* CsAgTeCl₆ (112̄0) (P312), film thickness 10.4 Å: optPBE-vdW ionization potential (IP) 6.43 eV
* CoAuCuSn3 (P-3m1): PBEsol min. optical phonon freq. at Γ (imag. as negative) 46.51 cm⁻¹